Q: What does r2SCAN meta-GGA give for a complex of one oxygen vacancy and 2 hydrogen atoms near the interface of amorphous Al2O3 with the β-Ga2O3(-201) substrate (3.1 Å into the amorphous Al2O3 from interface 1) (remark: one site in one model; a lower structure may be missing; the passivant doesn't stay bonded at the defect; its depth differs with its charge; not checked against measurements)?
A: The binding energy (positive if bound) relative to 2 separate atoms of interstitial H 5.3 Å into the amorphous Al2O3 (Fermi level at the VBM of β-Ga2O3) is -1.83 eV and the binding energy (positive if bound) relative to 2 separate atoms of interstitial H 5.3 Å into the amorphous Al2O3 (Fermi level at mid-gap of β-Ga2O3) is -1.83 eV.